First-principles data

HfTe5 (hafnium pentatelluride) (#63), Na at the Hf position, 1/6 substitution | r2SCAN meta-GGA (remark: doubtful: it includes the strain energy of another functional's geometry) | substitution energy E_sub: 2.55 eV